1. hexagonal Zr (P63/mmc), Zn(Zr) center: r2SCAN meta-GGA local magnetic moment on Zn 0 μ_B, trace of the relaxation volume tensor -10.5 Å³, nearest Zn–Zr separation 3.11 Å